Calculated properties

r²SCAN run on titanium antimonide (Ti₅Sb) (#65) finished: slope of ln(magnetic moment) vs. ln(volume) = 4.11, bulk modulus (K) = 110 GPa
r²SCAN+rVV10 run on C₂₂H₃₆MnN₆O₁₂ (#2) finished: occupation n_2p per C atom = 2.5, normalized first moment of the occupied C 2p projected density of states about the VBM = -6.51 eV, occupation n_2p per O atom = 4.7, normalized first moment of the occupied O 2p projected density of states about the VBM = -5.12 eV
r²SCAN+U run on Ag4Ni2F9 (C2/c) finished: avg. Bader vol. (Ag) = 18.2 Å^3, avg. Bader vol. (Ni) = 9.0 Å^3, avg. Bader vol. (F) = 13.3 Å^3
r²SCAN+U+rVV10 run on thallium indium chromium chloride (TlIn₂CrCl₆) (#14) finished: electric field gradient (EFG) Vzz at chromium nuclei = -0.97 ×10²¹ V/m², Cr-site field-gradient asymmetry parameter = 0.94, magnitude of CQ(Cr) = 3.52 MHz, highest Cr NQR frequency = 2.01 MHz
r²SCAN run on intermetallic Ba₂SrMg (#123) finished: width of the energy range where the principal components of Re ε differ in sign = 0.00 eV, ⟨ε2^inter⟩ (800–2500 nm) = 25
r²SCAN run on intermetallic Hf₄Co₅Zn (#123) finished: Fermi-level DOS projected onto Hf 5d orbitals (per eV per Hf atom) = 0.54, Fermi-level DOS projected onto Co 3d orbitals (per eV per Co atom) = 0.30, Fermi-level DOS projected onto Zn 3d orbitals (per eV per Zn atom) = 0.017
r²SCAN run on TiV4Al (Cmmm) finished: slope of ln(magnetic moment) vs. ln(volume) = 3.06, bulk modulus (K) = 126 GPa
r²SCAN run on intermetallic La₂Pd₂Cu₃ (#12) finished: mean atomic volume = 20.1 Å³ per atom
r²SCAN+rVV10 run on BaAgAuGeS₄ (#5) finished: C11 = 86.7 GPa, C12 = 29.4 GPa, C13 = 37.6 GPa, C22 = 53.7 GPa, C23 = 28.0 GPa, C33 = 73.2 GPa
r²SCAN run on scandium niobium nitride (Sc₄NbN₅) (#71) finished: unscreened Drude ħω_p = 4.21 eV, minimum unscreened ħω_p over polarizations = 1.39 eV, lowest plasmon energy = 13.89 eV, plasmonic figure of merit −ε′/ε″ at 633 nm = 0.54, solar energy absorption of an opaque layer = 52 %, VLT (10 nm film) = 71 %
r²SCAN run on intermetallic Y₂CoIrAl (#44), 193Ir nuclear gamma resonance (NGR) spectrum finished: isomeric shift of iridium referred to Ir metal = 1.88 mm/s
r²SCAN+U run on MgCd2NpO6 (P21/c) finished: magnetic moment = 0.10 Bohr magnetons per atom